First-principles data

Ta₂NbV₃C₃ in P3m1, trigonal / PBEsol / stiffness matrix element C44 69.19 GPa / Poisson's ratio from the Hill-averaged bulk and shear moduli 0.314 / vL (polycrystal) 6.252 km s⁻¹ / transverse acoustic velocity vT in polycrystalline form 3.256 km s⁻¹ / θD^el 471.3 K